Simulation summary

non-crystalline InGaZnO4 formed by cooling at 3 kelvin per picosecond, O atom (neighbours Zn at 1.89 Å (which has 4 O), In at 2.04 Å (6 O), In at 2.04 Å (5 O)), non-defective cell, melt-quench realization 1, spectrum broadened by 1 eV, photon energies calibrated using the experimental ZnO peak
functional: LAK with a full core hole on r2SCAN geometries
remark: such values missed their lab check; a learned potential made the glass
X-ray absorption peak energy E_p (O K edge, 5th of 5 peaks): 546.8 eV